Computed values

| Crystal | Space group | Case | Functional | Remark | Result |
|---|---|---|---|---|---|
| PtRhCu₂ | R3m | - | GGA-PBEsol | - | crystal density 13.58 g/cm^3; average nearest-neighbor distance 2.551 Å; a-axis length 2.659 Å; cell length c 25.48 Å; mean distance d_avg of the 12 nearest atoms from the Rh site 2.668 Å |
| Ge₄Bi₃SbTe₁₀ | Pm | - | PET-MAD-S 1.6 (machine-learned potential) | - | atomic volume 33.1 Å³ per atom |
| LuSc₂N₃ | Immm | - | WC | without LO-TO splitting | ω_max(Γ) 563 cm-1 |
| CuGaW₂O₈ | P2 | - | GGA-PBEsol | - | a-axis length 4.601 Å; unit-cell edge length b 5.636 Å; cell length c 4.932 Å; crystal density 8.167 g/cm^3; average nearest-neighbor distance 1.889 Å; lattice parameter β (conventional cell) 90.69 degrees |
| Y2ScInN4 | R3m | -1.5% biaxial strain in the (0001) plane | GGA-PBEsol | - | a-axis length 3.302 Å; cell length c 32.50 Å; crystal density 6.389 g/cm^3; average nearest-neighbor distance 2.318 Å; minimum first-shell distance around In 2.321 Å; longest center-to-vertex distance in the In coordination polyhedron 2.348 Å |
| MgCoO₂ | Cm | - | r2SCAN+rVV10 | - | net magnetization 0.00 Bohr magnetons per atom |
| Sr2ZrSnO6 | Fm-3m | - | SevenNet-0 (machine-learned potential) | - | atomic volume 14.3 Å³ per atom |
| LuGaAl₂O₆ | C2/m | - | SevenNet-0+D3(BJ) (machine-learned potential) | - | ΔHf -2.93 eV atom⁻¹ |